First-principles data

formula & theory & remark & transition-state energy relative to the adsorbed reactant [eV] \\
\hline
elementary step SiHBr* + * → SiBr* + H* on Mo(321) & optB88-vdW//rev-vdW-DF2 & the same calculation in rev-vdW-DF2 missed its lab check; the path may rise further; only an estimate, as no saddle converged; the top lies below the separated reactants or products & 0.09 \\
elementary step COOH* + * → CO* + OH* on Ru(10-15) & rev-vdW-DF2 & this method missed its lab check & 0.39 \\